Within r2SCAN meta-GGA, tetragonal MgGeAs₂ (space group I4̄2d) is found to have a stiffness coefficient c11 of 92.2 GPa, a stiffness coefficient c12 of 43.4 GPa, a stiffness coefficient c13 of 48.3 GPa, a stiffness coefficient c33 of 73.8 GPa, a stiffness coefficient c44 of 42.0 GPa and a stiffness coefficient c66 of 34.6 GPa.
orthorhombic HfVP (space group Pnma) was studied in r2SCAN meta-GGA, where its stiffness coefficient c44 equals 146 GPa, its stiffness coefficient c55 equals 109 GPa and its stiffness coefficient c66 equals 165 GPa.
Within r2SCAN+rVV10, C10H10F2O4S2 (space group P-1) is found to have a stiffness coefficient c11 of 26.7 GPa, a stiffness coefficient c12 of 8.1 GPa, a stiffness coefficient c13 of 4.7 GPa, a stiffness coefficient c22 of 29.9 GPa, a stiffness coefficient c23 of 7.8 GPa and a stiffness coefficient c33 of 28.3 GPa.
Within r2SCAN meta-GGA, tetragonal SrFeCoSi₂ (space group I4̄m2) is found to have a stiffness coefficient c11 of 189 GPa, a stiffness coefficient c12 of 18.6 GPa, a stiffness coefficient c13 of 36.4 GPa, a stiffness coefficient c33 of 74.9 GPa, a stiffness coefficient c44 of 71.5 GPa and a stiffness coefficient c66 of 66.4 GPa.
Within r2SCAN meta-GGA, tetragonal HfFe₄Al₈ (space group I4/mmm) is found to have a stiffness coefficient c11 of 302 GPa, a stiffness coefficient c12 of 44.0 GPa, a stiffness coefficient c13 of 45.3 GPa, a stiffness coefficient c33 of 315 GPa, a stiffness coefficient c44 of 74.5 GPa and a stiffness coefficient c66 of 84.7 GPa.
Within r2SCAN+rVV10, monoclinic C₆H₁₁Cl₁₃N₂Zn₆ (space group C2) is found to have a stiffness coefficient c44 of 5.2 GPa, a stiffness coefficient c55 of 5.6 GPa, a stiffness coefficient c66 of 5.6 GPa, a stiffness coefficient c15 of 2.4 GPa, a stiffness coefficient c25 of -2.5 GPa and a stiffness coefficient c35 of -0.4 GPa.
rhombohedral ScIn₂CrO₆ (space group R3) was studied in r2SCAN+U, where its stiffness coefficient c11 equals 326 GPa, its stiffness coefficient c12 equals 160 GPa, its stiffness coefficient c13 equals 127 GPa, its stiffness coefficient c33 equals 248 GPa, its stiffness coefficient c44 equals 89.7 GPa and its stiffness coefficient c14 equals 3.2 GPa.
monoclinic C₄H₁₄N₂O₁₁S₂U (space group C2/c) was studied in r2SCAN+rVV10, where its stiffness coefficient c46 equals -6.0 GPa.
Within r2SCAN meta-GGA, MgInCrS4 (space group Imma) is found to have a stiffness coefficient c11 of 128 GPa, a stiffness coefficient c12 of 39.0 GPa, a stiffness coefficient c13 of 61.3 GPa, a stiffness coefficient c22 of 131 GPa, a stiffness coefficient c23 of 68.5 GPa and a stiffness coefficient c33 of 111 GPa.
NiRhSe4 (space group P2/m) was studied in r2SCAN+rVV10, where its stiffness coefficient c46 equals -2.0 GPa.
tetragonal TiFeAs (space group P4/nmm) was studied in r2SCAN meta-GGA, where its stiffness coefficient c11 equals 212 GPa, its stiffness coefficient c12 equals 131 GPa, its stiffness coefficient c13 equals 110 GPa, its stiffness coefficient c33 equals 218 GPa, its stiffness coefficient c44 equals 67.9 GPa and its stiffness coefficient c66 equals 141 GPa.
C6H8MnO4 (space group C2/c) was studied in r2SCAN+rVV10, where its stiffness coefficient c44 equals 9.2 GPa, its stiffness coefficient c55 equals 19.0 GPa, its stiffness coefficient c66 equals 19.9 GPa, its stiffness coefficient c15 equals 10.6 GPa, its stiffness coefficient c25 equals 9.4 GPa and its stiffness coefficient c35 equals 4.1 GPa.
triclinic Er₂Cu(SO₄)₂(TeO₃)₂ (space group P1̄) was studied in r2SCAN meta-GGA, where its stiffness coefficient c45 equals 6.2 GPa, its stiffness coefficient c46 equals -3.4 GPa and its stiffness coefficient c56 equals 2.0 GPa.
Within r2SCAN meta-GGA, Sc8AsP3Te4 (space group R-3m) is found to have a stiffness coefficient c11 of 154 GPa, a stiffness coefficient c12 of 40.1 GPa, a stiffness coefficient c13 of 51.8 GPa, a stiffness coefficient c33 of 144 GPa, a stiffness coefficient c44 of 64.2 GPa and a stiffness coefficient c14 of -15.8 GPa.
tetragonal ScFe₃Rh₄ (space group P4/mmm) was studied in r2SCAN meta-GGA, where its stiffness coefficient c11 equals 310 GPa, its stiffness coefficient c12 equals 119 GPa, its stiffness coefficient c13 equals 150 GPa, its stiffness coefficient c33 equals 267 GPa, its stiffness coefficient c44 equals 85.7 GPa and its stiffness coefficient c66 equals 67.3 GPa.
triclinic Fe₃Co (space group P1̄) was studied in r2SCAN meta-GGA, where its stiffness coefficient c45 equals -4.0 GPa, its stiffness coefficient c46 equals -15.6 GPa and its stiffness coefficient c56 equals 1.4 GPa.